HfO2 (polar orthorhombic, No. 29) doped with Si and Ti on 6.25% and 6.25% of the cation sites respectively (zero pressure, one Hf28Si2Ti2O64 SQS) was studied in r²SCAN+rVV10 (remark: the polar phase is strongly distorted), where its mean Bader charge on Si atoms equals 3.31 e, its mean Bader charge on Hf atoms equals 2.73 e, its mean Bader charge on Ti atoms equals 2.36 e and its mean Bader charge on O atoms equals -1.37 e.